Task: estimate the PET-MAD (a learned potential) result for a Σ7 twist (111) grain boundary in Cu.
Answer: excess volume ΔV/A 0.112 Å

Q: What does r2SCAN give for a Σ5(310) rhodium grain boundary with oxygen occupying interstitial position 1?
A: The excess volume ΔV/A is 0.580 Å and the area-specific resistance is 0.4654 fΩ m².

Task: estimate the r2SCAN result for the (10-12) grain boundary of Ru interstitially co-doped with S at site 1 and O at site 3.
Answer: excess volume ΔV/A 1.21 Å and area-specific resistance 0.9553 fΩ m²